First-principles data

According to WC, AuLaSi (P6_3/mmc) has a density of states within about 0.2 eV of the Fermi level of 0.560 states/eV per atom.